CuRb2S4Ta in Fddd | r²SCAN | theoretical density 3.95 g/cm³ | formation energy with respect to competing phases -13 meV per atom | cohesive energy of the solid 4.41 eV atom⁻¹
Ir3Ge4 in C2/m | r²SCAN | theoretical density 11.72 g/cm³ | formation energy with respect to competing phases 53 meV per atom | cohesive energy of the solid 5.56 eV atom⁻¹ | N(EF) 0.43 per eV per atom
Aurivillius-phase strontium bismuth niobate in Cmc21 | r²SCAN | theoretical density 7.13 g/cm³ | formation energy with respect to competing phases -18 meV per atom | cohesive energy of the solid 5.69 eV atom⁻¹ [measured: density = 7.293 g/cm³ (orthorhombic Aurivillius, ceramic, X-ray density, XRD Rietveld refinement)]
Li4MnNb2O12W in P1 | r²SCAN | theoretical density 5.33 g/cm³ | formation energy with respect to competing phases 45 meV per atom | cohesive energy of the solid 5.73 eV atom⁻¹
Sr3Sc4O9 in R3 | GGA-PBEsol | theoretical density 4.52 g/cm³ | formation energy with respect to competing phases 35 meV per atom
vanadyl arsenate in P21/c | r²SCAN | theoretical density 4.01 g/cm³ | formation energy with respect to competing phases 6 meV per atom | cohesive energy of the solid 4.93 eV atom⁻¹
GeInTe3 in P-31m | r²SCAN+rVV10 | theoretical density 5.94 g/cm³ | formation energy with respect to competing phases -25 meV per atom | cohesive energy of the solid 3.11 eV atom⁻¹
Ir5Ru2 in R-3m | r²SCAN | theoretical density 19.67 g/cm³ | formation energy with respect to competing phases 69 meV per atom | cohesive energy of the solid 6.84 eV atom⁻¹ | N(EF) 0.99 per eV per atom
Ag8In24P16Te16Zn in Cm, treated as non-magnetic | r²SCAN+rVV10 | theoretical density 5.49 g/cm³ | cohesive energy of the solid 3.17 eV atom⁻¹
Cs7I24Pd4Rb in Fmm2 | HSEsol | theoretical density 5.18 g/cm³ | formation energy with respect to competing phases 5 meV per atom
Mo2O4(PO4) in P212121 | r²SCAN+U | theoretical density 3.87 g/cm³ | formation energy with respect to competing phases 22 meV per atom | N(EF) 0.07 per eV per atom
Hf4N5 in I4/m | r²SCAN | theoretical density 11.55 g/cm³ | formation energy with respect to competing phases 33 meV per atom | cohesive energy of the solid 7.39 eV atom⁻¹ | N(EF) 0.16 per eV per atom